PBEsol predicts that Ag_4 cluster on the clean RuO2(110) surface (lowest-energy non-flat-lying structure) (remark: the slab's magnetism may be an artefact) has a smallest Ag-Ag separation within the cluster of 2.63 Å, a nearest-neighbour distance to surface O of 2.12 Å, a cluster net charge from Bader analysis of 1.01 e, a net Hirshfeld spin moment of the cluster of 0.0 Bohr magnetons and a metal–support adhesion energy of the whole cluster, with the free cluster held in its adsorbed shape (positive if bound) of 4.65 eV.